DFT results

We ran r2SCAN on a (100)-oriented CoNiAl₂ surface (P2₁) (4.6 Å film) and found that its electron work function is 4.69 eV. When a freestanding sheet of TiOCl (Pmmn) (2 layers) is calculated with LDA, the electron work function is 5.47 eV. We ran PBE on a (001)-oriented FeSi-type RuGe surface (7.2 Å film) and found that its electron work function is 4.62 eV. When a (112̄0)-oriented Si₂CGe surface (P3m1) (5.2 Å film) is calculated with LDA, the electron work function is 4.78 eV. We ran PBEsol on a (110)-oriented TiRuNiAl surface (P4mm) (8.7 Å film) and found that its electron work function is 4.58 eV. We ran PBE+SOC on the (100) surface of epsilon-HfH2 (I4/mmm) (8.7 Å film) and found that its electron work function is 3.13 eV. When a freestanding sheet of NiPS₃ (C2/m) (1 layer) is calculated with PBE+D3(BJ) (remark: not the ground state), the electron work function is 5.18 eV. When a (100)-oriented ZrGeSb surface (P4/nmm) (5.7 Å film) is calculated with PBEsol, the electron work function is 4.18 eV.